{"compound": "anti-post-perovskite V3PN", "method": "r2SCAN + SOC", "remark": "not checked against measurements", "ρλ along the a axis at constant λ [×10⁻¹⁶ Ω m²]": 9.88, "(ρ₀λ)_b, constant mean free path [×10⁻¹⁶ Ω m²]": 17.5, "(ρ₀λ)_c, constant mean free path [×10⁻¹⁶ Ω m²]": 9.93, "direction-averaged ρ₀λ product (constant mean free path approximation) [×10⁻¹⁶ Ω m²]": 11.6}
{"compound": "hexagonal LuPdSn", "space_group": "P-62m", "system": "r2SCAN-relaxed structure", "method": "DFT-r2SCAN", "ρλ along the a axis at constant λ [×10⁻¹⁶ Ω m²]": 43.3, "(ρ₀λ)_c, constant mean free path [×10⁻¹⁶ Ω m²]": 11.0, "ρλ product (constant mean free path, from the direction-averaged conductivity) [×10⁻¹⁶ Ω m²]": 21.8}
{"compound": "L12 ZrRh3", "space_group": "Pm-3m", "method": "DFT-r2SCAN", "remark": "not checked against measurements", "ρ₀λ product (constant mean free path approximation) [×10⁻¹⁶ Ω m²]": 7.35}
{"compound": "TiB", "space_group": "Pnma", "method": "DFT-HSE06", "remark": "not checked against measurements", "ρλ along the a axis at constant λ [×10⁻¹⁶ Ω m²]": 19.6, "(ρ₀λ)_b, constant mean free path [×10⁻¹⁶ Ω m²]": 5.91, "(ρ₀λ)_c, constant mean free path [×10⁻¹⁶ Ω m²]": 16.7, "direction-averaged ρ₀λ product (constant mean free path approximation) [×10⁻¹⁶ Ω m²]": 10.7}
{"compound": "orthorhombic Mo2CoB2", "space_group": "Immm", "system": "relaxed using the r2SCAN functional, a the shortest axis and c the longest", "method": "LAK", "ρλ along the a axis at constant λ [×10⁻¹⁶ Ω m²]": 10.1, "(ρ₀λ)_b, constant mean free path [×10⁻¹⁶ Ω m²]": 8.26, "(ρ₀λ)_c, constant mean free path [×10⁻¹⁶ Ω m²]": 13.8, "ρλ product (constant mean free path, from the direction-averaged conductivity) [×10⁻¹⁶ Ω m²]": 10.3}
{"compound": "Ta3AlC2", "space_group": "P63/mmc", "method": "RPBE", "remark": "not checked against measurements", "ρλ along the a axis at constant λ [×10⁻¹⁶ Ω m²]": 68.1, "(ρ₀λ)_c, constant mean free path [×10⁻¹⁶ Ω m²]": 90.1, "direction-averaged ρ₀λ product (constant mean free path approximation) [×10⁻¹⁶ Ω m²]": 74.1}
{"compound": "Li2PdIn", "space_group": "F-43m", "method": "RPBE", "remark": "not checked against measurements", "ρ₀λ product (constant mean free path approximation) [×10⁻¹⁶ Ω m²]": 9.48}
{"compound": "NaTl-type LiCd", "space_group": "Fd-3m", "system": "r2SCAN-relaxed structure", "method": "DFT-PBEsol", "ρ₀λ product (constant mean free path approximation) [×10⁻¹⁶ Ω m²]": 10.2}
{"compound": "CsCl-type PdIn", "system": "r2SCAN-relaxed structure", "method": "DFT-PBEsol", "ρ₀λ product (constant mean free path approximation) [×10⁻¹⁶ Ω m²]": 8.89}
{"compound": "tetragonal Ni8Bi8SI", "space_group": "P4", "system": "r2SCAN-relaxed structure", "method": "DFT-r2SCAN", "ρλ along the a axis at constant λ [×10⁻¹⁶ Ω m²]": 71.0, "(ρ₀λ)_c, constant mean free path [×10⁻¹⁶ Ω m²]": 13.0, "ρλ product (constant mean free path, from the direction-averaged conductivity) [×10⁻¹⁶ Ω m²]": 28.5}
{"compound": "orthorhombic Ta2NiSe5", "system": "relaxed using the r2SCAN functional, a the shortest axis and c the longest", "method": "DFT-PBEsol", "remark": "without dispersion, so weakly bound layers or chains may lie too far apart", "ρλ along the a axis at constant λ [×10⁻¹⁶ Ω m²]": 38.4, "(ρ₀λ)_b, constant mean free path [×10⁻¹⁶ Ω m²]": 764, "(ρ₀λ)_c, constant mean free path [×10⁻¹⁶ Ω m²]": 360, "ρλ product (constant mean free path, from the direction-averaged conductivity) [×10⁻¹⁶ Ω m²]": 99.7}
{"compound": "Heusler MgNi2In", "system": "r2SCAN-relaxed structure", "method": "DFT-HSE06", "ρ₀λ product (constant mean free path approximation) [×10⁻¹⁶ Ω m²]": 7.60}